LAK on r²SCAN geometries gives an In atom (neighbours O at 2.02, 2.05, 2.08, 2.32 and 2.33 Å; nearest metal Ga at 3.13 Å; 5.38 Å from the defect) at an O vacancy (charge +1; the missing O was bonded to 1 Ga and 2 Zn; nearest metals Zn at 1.8 Å, Zn at 2.6 Å, Ga at 3.5 Å, Zn at 3.6 Å and Zn at 3.6 Å) in InGaZnO4 (amorphous) (remark: not checked against measurements; a learned potential made the glass; it may ionize in a larger cell; the isotropic part lacks core polarization; this form is never the stable one in HSE06) an isotropic ¹¹⁵In HFCC of 34.0 MHz, a smallest-magnitude principal value of the ¹¹⁵In hyperfine tensor of 33.4 MHz, an intermediate-magnitude principal value of the ¹¹⁵In hyperfine tensor of 33.5 MHz and a ¹¹⁵In A-tensor principal value (largest by absolute value) of 35.1 MHz.

optB88-vdW//r²SCAN+rVV10 predicts that tetrakis(dimethylamido)molybdenum adsorbed on bare C54-TiSi2(001) (1.57 nm² cell) (remark: not checked against measurements; the slab has a lower form) has a molecular ΔE_ads (negative for binding) of -4.25 eV.

rev-vdW-DF2 gives the elementary step CH3CH(CH3)OH* + * → CH3C(CH3)OH* + H* on W(110) (remark: not checked against measurements) a ΔE of reaction with adsorbates at infinite separation of -0.31 eV.

HSE06-D3(BJ)//r²SCAN+rVV10 with a ωB97M-V cluster correction gives the etch step (*O)4Si + H2O(g) → (*O)3Si(OH) + *OH (H2O breaking the Si-O back bond) on bare α-quartz SiO2(0001), closed by siloxane bridges (1.44 nm² cell) (remark: r2SCAN+rVV10 missed its lab check on barriers; a higher saddle may lie on the way) an E(TS) − E(adsorbed reactants) of 2.52 eV, an energy of the transition state with respect to the infinitely separated reactants of 2.34 eV and a reverse barrier height (from an intermediate state) of 0.66 eV.